First-principles data

monoclinic ZrO2 (#14), Os_Zr, charge -1, spin 1/2, about C1 symmetry, nucleus: Os with 6 O at 2.01 to 2.21 Å, part of the defect and with the most spin; HSE06 (remark: transition-metal guests' couplings missed their lab check; much of the isotropic part may be the PAW potential's error; the PAW potential made test molecules' isotropic parts too large; the orbital term is left out, and may be large; the isotropic part lacks core polarization; in a test radical the isotropic part was over 25% off the all-electron value); smallest-magnitude principal Os-189 HFCC -108 MHz; principal Os-189 HFCC of intermediate magnitude -236 MHz; largest-magnitude principal value of the ¹⁸⁹Os hyperfine tensor -381 MHz